DFT results

[r²SCAN] Ca3ZnO4 [Amm2]: median ħω of optical transitions = 8.266 eV
[LAK] Ba4Al2Ge2AsP [#6]: median ħω of optical transitions = 2.313 eV
[GGA-PBEsol] CaSbO3 [#148], +4.5% shear deformation between [11-20] and [0001]: median ħω of optical transitions = 5.666 eV, E(ε) − E(0) = 4.777 meV/atom, shear component of the stress tensor = 2.457 GPa
[GGA-PBEsol] Ca3Ga3Sn2VO14 [P321], on the lattice of Ca3Al3Sn2VO14: median ħω of optical transitions = 6.579 eV
[r²SCAN] Si3GeC6 [#8], +2.4% strain applied along the [100] axis: median ħω of optical transitions = 7.277 eV, E(ε) − E(0) = 9.620 meV/atom, stress along the uniaxial loading direction (positive for tension) = 12.84 GPa
[GGA-PBEsol] YAlO2S [#99], -3.6% equibiaxial strain in (001): median ħω of optical transitions = 7.730 eV, E(ε) − E(0) = 40.41 meV/atom, average of the two in-plane principal stresses (tension taken as positive) = -13.00 GPa
[r²SCAN] Pb5STe4 [#166]: median ħω of optical transitions = 2.457 eV
[HSE06+BSE] magnesium telluride (MgTe) [#136], +1% strain applied along the [100] axis: median ħω of optical transitions = 4.385 eV
[r²SCAN] Ca2As2O7 [#2]: median ħω of optical transitions = 10.52 eV
[rev-vdW-DF2] N [#20], at 0.5 GPa: median ħω of optical transitions = 10.86 eV
[r²SCAN] BeCd3Se2Te2 [#25], with the lattice vectors of BeHg3Se2Te2: median ħω of optical transitions = 5.054 eV
[SCAN+rVV10] HfTeF2 [#59]: median ħω of optical transitions = 4.181 eV
[MS-PBEl] zircon-type ScVO4 [I41/amd]: median ħω of optical transitions = 6.893 eV
[G0W0+BSE] K2MgCl2I2 [#139], at 2 GPa: median ħω of optical transitions = 8.655 eV
[GGA-PBEsol] gallium aluminum oxide (GaAlO3) [#62], with the lattice vectors of ScAlO3: median ħω of optical transitions = 9.337 eV
[r²SCAN] Cs2Zn2AsP [#187]: median ħω of optical transitions = 3.981 eV
[mTASK] Ge5STe4 [#166]: median ħω of optical transitions = 1.472 eV
[r²SCAN] Sr3PSb [#59]: median ħω of optical transitions = 3.518 eV
[rev-vdW-DF2] GeCl3 [R-3], at 4 GPa: median ħω of optical transitions = 7.872 eV
[r²SCAN] NiAs-type BaO [P63/mmc], -2.4% biaxial strain in the (11-20) plane, other dimensions held: median ħω of optical transitions = 8.308 eV, E(ε) − E(0) = 14.95 meV/atom, average of the two in-plane principal stresses (tension taken as positive) = -4.740 GPa
[LAK] Xe [#225]: median ħω of optical transitions = 10.57 eV
[r²SCAN] Tl2SnSeTe [P21/m], on the lattice of K2SnSeTe: median ħω of optical transitions = 3.034 eV
[GGA-PBEsol] LaTaN2O [#69], input structure in space group C2/m: median ħω of optical transitions = 3.700 eV, relative energy E_rel (reference: Fmmm structure) = 0.000 meV/atom
[PBEsol+D3(BJ)] SiSe2 [#72]: median ħω of optical transitions = 6.104 eV
[mBJ] YCl3 [Pmmn]: median ħω of optical transitions = 10.41 eV
[r²SCAN] Cs2GaH4F [#123], with the lattice vectors of Cs2AlH4F: median ħω of optical transitions = 8.610 eV
[HSE06+BSE] As4GeS8 [F-43m], at 4.5 GPa: median ħω of optical transitions = 4.064 eV
[r²SCAN] Rb2Al2As2O [#12]: median ħω of optical transitions = 5.354 eV
[r²SCAN] Ca2Si3O8 [#12]: median ħω of optical transitions = 13.18 eV
[GGA-PBEsol] barium zirconium oxide (BaZrO3) [#140], +4.5% shear deformation between [100] and [001]: median ħω of optical transitions = 8.111 eV, E(ε) − E(0) = 7.140 meV/atom, shear component of the stress tensor = 3.658 GPa
[r2SCAN+rVV10] lutetium molybdenum tungsten nitride (Lu2MoWN6) [#146]: median ħω of optical transitions = 3.930 eV
[WC] zirconium palladium indium phosphide (Zr2Pd2InP) [#122], +2.25% equibiaxial strain in (100): median ħω of optical transitions = 2.271 eV